DFT-HSE06 gives the (001) surface of YSc₂N₃ (space group P4/nmm) (film thickness 13.8 Å) an ionization potential of 3.1 eV. HSE06+D3(BJ) predicts that a Ti_{Zr} center in ZrSnSe₄ (space group Pmn2₁) (substituted fraction x = 1/4) has a substitution energy of 0.9 eV. r2SCAN+SOC gives MgNb2Ir2 (space group P4/mbm) a formation enthalpy of -0.5 eV atom⁻¹. PBEsol+DMFT gives a (110) thin film of molybdenum phosphide (approx. thickness 8 Å, N instead of the outermost P) a calculated energy band gap of 0.0 eV. PET-OMat-S (machine-learned potential) gives the (0001) surface of Au₂Sb (space group P6₃/mmc) (film thickness 12.8 Å) a surface energy γ of 0.9 J m⁻². OFR2 gives a neutral Ta-on-W antisite in Ta5W2 (space group R-3m) (28-atom cell, W-rich) (remark: doubtful: it includes the strain energy of another functional's geometry) a formation energy of 0.3 eV. SevenNet-l3i5 (machine-learned potential) gives Sr₃CaAu₂O₄Cl₂ (space group Pm) a volume per atom of 22 Å³ per atom. DFT-r2SCAN gives the (001) surface of In₂Te (space group C2/m) (film thickness 12.6 Å) (remark: doubtful: it includes the strain energy of another functional's geometry) a surface energy γ of 0.1 J m⁻². PET-OMat-S (machine-learned potential) gives Li2EuGeS4 (space group I-42m) a volume per atom of 21 Å³ per atom. DFT-r2SCAN gives a neutral O vacancy in Ba2ScIrO6 (space group Fm-3m) (30-atom cell) an average outward relaxation of the first-neighbor shell around the defect of 0.053 Å and a max. displacement of host atoms of 0.139 Å. PBEsol+DMFT gives a C_{N} center in bis(hydrazine)manganese(II) chloride (space group C2/m) (substituted fraction x = 1/12) a largest long-lived d-shell local moment in the paramagnetic state of 4.855 μB and a highest instantaneous on-site magnetic moment of the d electrons of 4.869 μB. r2SCAN+D3(BJ) gives a neutral V_{Se} center (site 2 of 3) in Pt₂Se₃ (space group C2/m) (30-atom simulation cell) a D(E) averaged from about 0.4 eV below to about 0.4 eV above E_F of 0.341 states/eV per atom.